When the (11-20) facet of KMgAs (potassium magnesium arsenide) (P63mc) (thickness t = 4.5 Å) is calculated with revTPSS, the calculated band gap is 1.24 eV.
When the (100) surface of GeSc2Te4 (I-4m2) (14.6 Å film) is calculated with r²SCAN, the ionization energy is 4.84 eV.
We ran B3LYP on 15R-silicon carbide and found that its calculated widest gap near the Fermi level is 3.619 eV and its calculated gap between filled and empty levels is 3.619 eV. Measurements on it find a band gap of 3.0 eV (15R, indirect).
When the Ta-V compound Ta3V (P2/m) (-0.8% biaxial strain in the (001) plane ({211} of the parent cubic lattice)) is calculated with r²SCAN+SOC, the density of states within about 0.4 eV of the Fermi level is 1.332 states/eV per atom.
We ran GGA-PBEsol on neutral V_{Sc} (site 2 of 2) in Sc4AlInN6 (scandium aluminum indium nitride) (C2/m) (simulation box of 48 atoms) and found that its calculated widest gap near the Fermi level is 1.268 eV and its calculated gap between filled and empty levels is 0.000 eV.
When the (100) surface of NiFe (C2) (4.0 Å film) is calculated with GGA-PBEsol, the density of states within about 0.2 eV of the Fermi level is 0.998 states/eV per atom, the spin polarisation near the Fermi level is -65.73 % and the largest spin moment on one atom is 2.810 μB.
We ran HSE03 on yttrium niobate (P2/c) and found that its calculated widest gap near the Fermi level is 4.622 eV and its calculated gap between filled and empty levels is 4.622 eV. In the lab, YNbO4 (C2/c) shows a band gap of 4.1 eV.
We ran SevenNet-0+D3(BJ) (machine-learned potential) on neutral W_{i} in W4S5Se3 (Pm) (24-atom simulation cell, with respect to the elemental phases) and found that its formation energy is 2.37 eV.
We ran DFT-LDA on the Sc-Al-Ga compound Sc2AlGa3 (R-3m) and found that its density of states within about 0.4 eV of the Fermi level is 0.493 states/eV per atom.
When neutral V_{In} in a sheet of InGaS2 (indium gallium sulfide) (simulation box of 36 atoms) is calculated with r²SCAN+D4 (remark: doubtful), the ionization energy is 6.53 eV.
We ran GGA-PBEsol on a neutral Zr vacancy in Zr2Ta5C7 (C2/m) (28-atom cell, from the pure elements) and found that its formation energy is 5.80 eV.
We ran EAM (force field) on Fe2CoNi (Cm) and found that its volume is 11.3 Å³ per atom.
We ran GGA-PBEsol on Ga substituting for Sn in SnF2 (P41212) (1 in 8) and found that its calculated widest gap near the Fermi level is 1.309 eV and its calculated gap between filled and empty levels is 0.678 eV.
When Y4Ni3PtSb4 (yttrium nickel platinum antimonide) (P-43m) is calculated with r²SCAN+rVV10, the calculated band gap is 0.15 eV.
We ran PET-OMat-S (machine-learned potential) on RhCo (P-6m2) and found that its formation energy is 0.04 eV per atom.
When the (001) facet of Ag-Cu compound AgCu6 (C2/m) (thickness t = 11.5 Å) is calculated with r²SCAN, the work function is 4.23 eV.